First-principles data

charge-compensated Al/Y co-doped polar orthorhombic HfO2 (Pca2_1) with Al on 3.12% and Y on 3.12% of cation sites and vacancies on 1.56% of O sites (zero stress, single Hf30AlYO63 SQS, homogeneous polarization switching via Pbcm, O ions crossing the cation planes) was studied in HSE06 on r²SCAN+rVV10 geometries (remark: not checked against measurements), where its ΔEsw (switching barrier) equals 177.0 meV per formula unit.
wurtzite AlN with 4.17% Be and 4.17% Zr on the cation sublattice (zero stress, single Al44Be2Zr2N48 SQS, homogeneous polarization switching via the nonpolar h-BN-like phase) was studied in r2SCAN (remark: not checked against measurements), where its ΔEsw (switching barrier) equals 212.6 meV per formula unit, its relative energy of the reversed state (initial state = 0, dopants not redistributed) equals -0.6 meV per formula unit and its spontaneous polarization Ps (half the switched charge along c) equals 131.9 μC cm⁻².
Within r²SCAN+rVV10, wurtzite AlN with Mg on 18.8% of the cation sites and compensating vacancies on 6.25% of the N sites (zero stress, single Al39Mg9N45 SQS, homogeneous polarization switching via the nonpolar h-BN-like phase) (remark: not checked against measurements) is found to have a ΔEsw (switching barrier) of 97.7 meV per formula unit and a relative energy of the reversed state (initial state = 0, dopants not redistributed) of 10.6 meV per formula unit.
Within r²SCAN+rVV10, La-doped polar orthorhombic ZrO2 (Pca2₁) with La on 6.25% of cation sites and charge-compensating vacancies on 1.56% of O sites ((111) layer under equibiaxial strain of 0%, one Zr30La2O63 special quasi-random cell, domain-wall-free switching with interchange of spacer and polar sublayers) (remark: not checked against measurements) is found to have a ΔEsw (switching barrier) of 36.6 meV per formula unit, a relative energy of the reversed state (initial state = 0, dopants not redistributed) of 27.2 meV per formula unit, a spontaneous polarization Ps (half the switched charge along c) of 45.4 μC cm⁻² and an out-of-plane spontaneous polarization of 26.4 μC cm⁻².
Within r2SCAN, Y,Cl-codoped polar orthorhombic ZrO2 (Pca2₁) with Y on 3.12% of cation sites and Cl on 1.56% of anion sites (zero stress, single Zr31YO63Cl SQS, homogeneous polarization switching via Pbcm, O ions crossing the cation planes) (remark: not checked against measurements) is found to have a ΔEsw (switching barrier) of 134.8 meV per formula unit, a relative energy of the reversed state (initial state = 0, dopants not redistributed) of 5.5 meV per formula unit and a spontaneous polarization Ps (half the switched charge along c) of 65.8 μC cm⁻².
oxygen-doped wurtzite Al0.75Sc0.25N (6.25% of the anion sites) with 2.08% compensating cation vacancies ((0001) thin film, in-plane biaxial strain +2%, one Al35Sc12N45O3 quasirandom supercell, homogeneous ferroelectric switching along the path through the planar h-BN-like configuration) was studied in LDA (remark: not checked against measurements), where its ΔEsw (switching barrier) equals 119.0 meV per formula unit and its relative energy of the reversed state (initial state = 0, dopants not redistributed) equals 8.2 meV per formula unit.
Be-doped wurtzite ZnO with Be on 25% of cation sites ((0001) film, εxx = εyy = -1%, single SQS cell (Zn36Be12O48), lowest unconstrained switching pathway found, 48 f.u. switched) was studied in r2SCAN (remark: not checked against measurements), where its ΔEsw (switching barrier) equals 46.4 meV per formula unit.
Lu-doped wurtzite GaN with Lu on 33.3% of cation sites ((0001) thin film, in-plane biaxial strain -1%, one Ga32Lu16N48 quasirandom supercell, homogeneous ferroelectric switching along the path through the planar h-BN-like configuration) was studied in r²SCAN+rVV10 (remark: not checked against measurements), where its ΔEsw (switching barrier) equals 395.3 meV per formula unit, its relative energy of the reversed state (initial state = 0, dopants not redistributed) equals 1.7 meV per formula unit and its spontaneous polarization Ps (half the switched charge along c) equals 116.6 μC cm⁻².
Within HSE06 on r²SCAN+rVV10 geometries, charge-compensated La/Ce co-doped polar orthorhombic Hf0.5Zr0.5O2 (Pca2_1) with La on 6.25% and Ce on 3.12% of cation sites and vacancies on 1.56% of O sites (zero stress, single Zr15Hf14La2CeO63 SQS, homogeneous polarization switching via Pbcm, O ions crossing the cation planes) (remark: not checked against measurements) is found to have a ΔEsw (switching barrier) of 164.5 meV per formula unit.
Within r2SCAN, Pca2₁ HfO2 with an uncompensated oxygen-vacancy concentration of 3.12% of the O sublattice (biaxially strained (+2%) (111) film, Hf32O62 cell, single-domain reversal with the polar and non-polar spacer layers swapping roles) (remark: not checked against measurements; another path to the same state is lower) is found to have a ΔEsw (switching barrier) of 59.3 meV per formula unit.
Within r²SCAN+rVV10, polar orthorhombic (Pca21) HfO2 with Mg on 6.25% of the cation sites and Ta on 12.5% of the cation sites (stress-free, one quasi-random Hf26Ta4Mg2O64 cell, lowest unconstrained path found for polarization reversal in 32 formula units) (remark: not checked against measurements; the saddle is unconfirmed) is found to have a ΔEsw (switching barrier) of 53.8 meV per formula unit.
Within LDA, wurtzite AlN with 8.33% Li and 8.33% Ta on the cation sublattice (zero pressure, single Al40Li4Ta4N48 SQS realization, lowest switching path found with all atoms free to move independently, 48 f.u.) (remark: not checked against measurements) is found to have a ΔEsw (switching barrier) of 59.6 meV per formula unit.
Pca2₁ ZrO2 (coherent (nucleation-free) switching through Pbcm, oxygen shifting across the cation planes, (101) film, +1% biaxial strain) was studied in HSE06 on r²SCAN+rVV10 geometries (remark: not checked against measurements), where its ΔEsw (switching barrier) equals 183.4 meV per formula unit.
wurtzite GaN with 6.25% Mg and 2.08% Mo on the cation sublattice (zero pressure, single Ga44Mg3MoN48 SQS realization, lowest switching path found with all atoms free to move independently, 48 f.u.) was studied in r²SCAN+rVV10 (remark: not checked against measurements), where its ΔEsw (switching barrier) equals 107.1 meV per formula unit.
Within r2SCAN, wurtzite Al0.75Sc0.25N with 8.33% Ca and 8.33% Ti on the cation sublattice (zero stress, single Al28Sc12Ti4Ca4N48 SQS, homogeneous polarization switching via the nonpolar h-BN-like phase) (remark: not checked against measurements) is found to have a ΔEsw (switching barrier) of 96.2 meV per formula unit, a relative energy of the reversed state (initial state = 0, dopants not redistributed) of 18.7 meV per formula unit and a spontaneous polarization Ps (half the switched charge along c) of 107.3 μC cm⁻².
Within r²SCAN+rVV10, polar orthorhombic (Pca21) ZrO2 with uncompensated vacancies on 3.12% of the O sites ((111) film at 0% biaxial strain, Zr32O62 cell, uniform polarization reversal with oxygen crossing the cation planes, through Pbcm) (remark: not checked against measurements) is found to have a ΔEsw (switching barrier) of 117.3 meV per formula unit, a relative energy of the reversed state (initial state = 0, dopants not redistributed) of 2.0 meV per formula unit, a spontaneous polarization Ps (half the switched charge along c) of 64.4 μC cm⁻² and an out-of-plane spontaneous polarization of 37.7 μC cm⁻².
wurtzite AlN with 2.08% Li and 4.17% Si on the cation sublattice (zero pressure, single Al45Si2LiN48 SQS realization, lowest switching path found with all atoms free to move independently, 48 f.u.) was studied in HSE06 on r²SCAN+rVV10 geometries (remark: not checked against measurements), where its ΔEsw (switching barrier) equals 84.8 meV per formula unit.
Within LDA, polar orthorhombic (Pca21) HfO2 with Sc on 6.25% of the cation sites and compensating vacancies on 1.56% of the O sites ((111) film at -2% biaxial strain, one quasi-random Hf30Sc2O63 cell, uniform polarization reversal through the tetragonal structure) (remark: not checked against measurements; the tetragonal structure is no minimum here, so the path may pass by others) is found to have a ΔEsw (switching barrier) of 49.5 meV per formula unit, a relative energy of the reversed state (initial state = 0, dopants not redistributed) of 2.5 meV per formula unit and a spontaneous polarization Ps (half the switched charge along c) of 56.0 μC cm⁻².
Within r²SCAN+rVV10, Ag-doped polar orthorhombic HfO2 (Pca2₁) with Ag on 6.25% of cation sites and charge-compensating vacancies on 4.69% of O sites (zero stress, single Hf30Ag2O61 SQS, homogeneous polarization switching via Pbcm, O ions crossing the cation planes) (remark: not checked against measurements) is found to have a ΔEsw (switching barrier) of 180.5 meV per formula unit, a relative energy of the reversed state (initial state = 0, dopants not redistributed) of 18.5 meV per formula unit and a spontaneous polarization Ps (half the switched charge along c) of 65.0 μC cm⁻².
wurtzite AlN with 8.33% Zn and 8.33% Zr on the cation sublattice ((0001) thin film, in-plane biaxial strain +2%, one Al40Zn4Zr4N48 quasirandom supercell, homogeneous ferroelectric switching along the path through the planar h-BN-like configuration) was studied in LDA (remark: not checked against measurements), where its ΔEsw (switching barrier) equals 199.7 meV per formula unit, its relative energy of the reversed state (initial state = 0, dopants not redistributed) equals -2.2 meV per formula unit and its spontaneous polarization Ps (half the switched charge along c) equals 114.7 μC cm⁻².
Within LDA, wurtzite AlN with 16.7% Zn and 16.7% Ti on the cation sublattice ((0001) thin film, in-plane biaxial strain -1%, one Al32Zn8Ti8N48 quasirandom supercell, homogeneous ferroelectric switching along the path through the planar h-BN-like configuration) (remark: not checked against measurements) is found to have a ΔEsw (switching barrier) of 371.7 meV per formula unit, a relative energy of the reversed state (initial state = 0, dopants not redistributed) of -2.4 meV per formula unit and a spontaneous polarization Ps (half the switched charge along c) of 135.3 μC cm⁻².
Within HSE06 on r²SCAN+rVV10 geometries, polar orthorhombic (Pca21) Hf0.5Zr0.5O2 with Sc on 6.25% of the cation sites and W on 3.12% of the cation sites (no applied stress, one quasirandom Zr15Hf14Sc2WO64 supercell, single-domain homogeneous reversal by way of the T phase (P4_2/nmc)) (remark: not checked against measurements) is found to have a ΔEsw (switching barrier) of 58.0 meV per formula unit.
Within PBEsol, Zn-doped polar orthorhombic Hf0.5Zr0.5O2 (Pca2₁) with Zn on 3.12% of cation sites and charge-compensating vacancies on 1.56% of O sites ((001) layer under equibiaxial strain of +2%, one Zr16Hf15ZnO63 special quasi-random cell, domain-wall-free switching with interchange of spacer and polar sublayers) (remark: not checked against measurements) is found to have a ΔEsw (switching barrier) of 15.9 meV per formula unit, a relative energy of the reversed state (initial state = 0, dopants not redistributed) of 10.9 meV per formula unit and a spontaneous polarization Ps (half the switched charge along c) of 43.0 μC cm⁻².
polar orthorhombic (Pca21) HfO2 with Y on 6.25% of the cation sites and V on 6.25% of the cation sites (no applied stress, one quasirandom Hf28Y2V2O64 supercell, single-domain homogeneous reversal by way of the T phase (P4_2/nmc)) was studied in LDA (remark: not checked against measurements; the tetragonal structure is distorted), where its ΔEsw (switching barrier) equals 30.9 meV per formula unit, its relative energy of the reversed state (initial state = 0, dopants not redistributed) equals -0.8 meV per formula unit and its spontaneous polarization Ps (half the switched charge along c) equals 48.6 μC cm⁻².
Within HSE06 on r²SCAN+rVV10 geometries, polar orthorhombic (Pca21) Hf0.5Zr0.5O2 with Al on 12.5% of the cation sites and Mo on 6.25% of the cation sites (stress-free, one quasi-random Hf13Zr13Al4Mo2O64 cell, uniform polarization reversal with oxygen crossing the cation planes, through Pbcm) (remark: not checked against measurements) is found to have a ΔEsw (switching barrier) of 197.9 meV per formula unit.
Within r2SCAN, polar orthorhombic (Pca21) HfO2 with Gd on 6.25% of the cation sites and compensating vacancies on 1.56% of the O sites ((001) film at -3% biaxial strain, one quasi-random Hf30Gd2O63 cell, uniform polarization reversal with the polar and spacer layers swapping roles) (remark: not checked against measurements) is found to have a ΔEsw (switching barrier) of 74.6 meV per formula unit, a relative energy of the reversed state (initial state = 0, dopants not redistributed) of 27.6 meV per formula unit and a spontaneous polarization Ps (half the switched charge along c) of 56.8 μC cm⁻².
Ti-substituted Pca2₁ HfO2, 6.25% of cation sites ((111)-oriented film at -2% epitaxial strain, biaxial, one Hf30Ti2O64 special quasirandom structure, uniform switching through the Pbcm phase, oxygen ions passing through the cation planes) was studied in r²SCAN+rVV10 (remark: not checked against measurements), where its ΔEsw (switching barrier) equals 133.4 meV per formula unit, its relative energy of the reversed state (initial state = 0, dopants not redistributed) equals -3.3 meV per formula unit, its spontaneous polarization Ps (half the switched charge along c) equals 66.3 μC cm⁻² and its out-of-plane spontaneous polarization equals 39.6 μC cm⁻².
Within HSE06 on r²SCAN+rVV10 geometries, zirconium-doped wurtzite AlN (6.25% of the cation sites) with 2.08% compensating cation vacancies ((0001) thin film, in-plane biaxial strain +1%, one Al44Zr3N48 quasirandom supercell, homogeneous ferroelectric switching along the path through the planar h-BN-like configuration) (remark: not checked against measurements) is found to have a ΔEsw (switching barrier) of 259.8 meV per formula unit.
polar orthorhombic (Pca21) Hf0.5Zr0.5O2 with Y on 6.25% of the cation sites and Ta on 6.25% of the cation sites ((001) film, εxx = εyy = -2%, single SQS cell (Hf14Zr14Y2Ta2O64), lowest unconstrained switching pathway found, 32 f.u. switched) was studied in PBEsol (remark: not checked against measurements; the path passes a structure below both polar states), where its ΔEsw (switching barrier) equals 30.8 meV per formula unit.
wurtzite ZnO with 4.17% Na and 4.17% Al on the cation sublattice (zero pressure, single Zn44Na2Al2O48 SQS realization, lowest switching path found with all atoms free to move independently, 48 f.u.) was studied in PBEsol (remark: not checked against measurements), where its ΔEsw (switching barrier) equals 50.6 meV per formula unit.
Within r²SCAN+rVV10, polar orthorhombic (Pca21) ZrO2 with Sr on 6.25% of the cation sites and Mo on 6.25% of the cation sites (stress-free, one SQS (Zr28Sr2Mo2O64), homogeneous switching, polar layers become spacers and spacers become polar) (remark: not checked against measurements) is found to have a ΔEsw (switching barrier) of 14.9 meV per formula unit, a relative energy of the reversed state (initial state = 0, dopants not redistributed) of -5.6 meV per formula unit and a spontaneous polarization Ps (half the switched charge along c) of 51.0 μC cm⁻².
Ba-doped polar orthorhombic Hf0.5Zr0.5O2 (Pca2₁) with Ba on 3.12% of cation sites and charge-compensating vacancies on 1.56% of O sites ((001) film, εxx = εyy = -3%, single SQS cell (Zr16Hf15BaO63), lowest unconstrained switching pathway found, 32 f.u. switched) was studied in r2SCAN (remark: not checked against measurements; the path passes a structure below both polar states), where its ΔEsw (switching barrier) equals 24.2 meV per formula unit.